Crystal & Symmetry & Method & Result \\
\hline
C$_{24}$H$_{26}$CuO$_{4}$ & No. 2 & r²SCAN+rVV10 & conduction-band density-of-states effective mass 13 m_0; effective density of states for electrons at T = 300 K 1.2e+21 per cm³; ΔE to next CB (same spin) 0.89 eV; opposite-spin CB edge relative to the overall CB minimum 0.90 eV; hole density-of-states effective mass 11 m_0; effective density of states for holes at T = 300 K 8.6e+20 per cm³ \\
C$_{7}$H$_{9}$ClN$_{4}$O & No. 2 & r²SCAN+rVV10 & conduction-band density-of-states effective mass 7.7 m_0; effective density of states for electrons at T = 300 K 5.4e+20 per cm³; energy separation to the next conduction band 0.01 eV; hole effective mass 13 m_0; hole density-of-states effective mass 10 m_0; effective density of states for holes at T = 300 K 8.1e+20 per cm³ \\
BaCaIn2Cl6 & R3 & r²SCAN+rVV10 & conduction-band density-of-states effective mass 3.0 m_0; effective density of states for electrons at T = 300 K 1.3e+20 per cm³; energy separation to the next conduction band 0.29 eV; hole effective mass 2.5 m_0; hole density-of-states effective mass 2.6 m_0; effective density of states for holes at T = 300 K 1e+20 per cm³ \\
YCr2MoO6 & R3 & r²SCAN+U & conduction-band density-of-states effective mass 5.0 m_0; effective density of states for electrons at T = 300 K 2.8e+20 per cm³; ΔE to next CB (same spin) 0.00 eV; opposite-spin CB edge relative to the overall CB minimum 0.95 eV; hole effective mass 4.3 m_0; hole density-of-states effective mass 8.9 m_0 \\